Computed values

According to DFT (LDA), Ti on the Al site at the Σ5 (210)[001] symmetric tilt grain boundary of L1_2 Al3Sc (solute concentration per unit boundary area: 2.68 nm⁻²) (remark: the functionals differ on the solute's moment) has a magnetic moment of the Ti solute of 0.14 μ_B.